Computed values

Crystal; Theory; Remark; Cu-P bond length of the adsorbed species [Å]; Maximum C–P bond distance in the adsorbate [Å]
Cu(CH3C(O)CHC(CH2)O)(P(CH3)3) adsorbed on Al/Cu-terminated η2-CuAl(001) (axes b < c < a); rev-vdW-DF2; a bond is so stretched that an adsorbate may be little more than its pieces; 2.22; 1.84